spin-polarised G0W0@r2SCAN+U run on Cu2ZnMnIn2O6 (Pm), start: r²SCAN+U finished: E(lowest empty d) − E_CBM (G0W0, r2SCAN+U starting point) = 4.15 eV